We ran DFT (PBEsol) on Cu self-diffusion along the Σ5 (310)[001] symmetric tilt boundary in fcc Cu (remark: the same calculation in r2SCAN missed its lab check) and found that its activation energy including any defect formation (along [001]) is 0.61 eV, its activation energy including any defect formation (along [1-30]) is 1.04 eV and its activation energy in the easiest direction minus the bulk's is -1.46 eV.

We ran RPBE on O diffusion along the symmetrical [1-10] tilt boundary (Σ = 3, (111) boundary plane) in face-centred cubic Al (remark: the same calculation in r2SCAN missed its lab check) and found that its activation energy including any defect formation (along [1-10]) is 0.76 eV, its activation energy including any defect formation (along [11-2]) is 0.76 eV, its activation energy in the easiest direction minus the bulk's is -0.25 eV and its activation energy in the easiest direction minus the bulk's, plus the segregation energy is -0.25 eV.

We ran RPBE on lattice diffusion of S in fcc Rh (remark: the same calculation in r2SCAN missed its lab check) and found that its activation energy including any defect formation is 2.07 eV.

When O diffusion in bulk Mo is calculated with RPBE (remark: the same calculation in r2SCAN missed its lab check; the saddle lies below the minimum in this method, so it's no true barrier), the activation energy including any defect formation is -0.10 eV.

We ran r2SCAN meta-GGA on Ni diffusion along the Σ7 (321)[-111] symmetric tilt grain boundary in bcc W (remark: this method missed its lab check) and found that its activation energy including any defect formation (along [-111]) is 0.79 eV, its activation energy including any defect formation (along [1-45]) is 4.27 eV, its activation energy in the easiest direction minus the bulk's is -4.28 eV and its activation energy in the easiest direction minus the bulk's, plus the segregation energy is -5.71 eV.

We ran DFT (PBEsol) on Cr diffusion along the Σ7 (321)[-111] symmetric tilt grain boundary in fcc Au (remark: the same calculation in r2SCAN missed its lab check) and found that its activation energy including any defect formation (along [-111]) is 1.01 eV.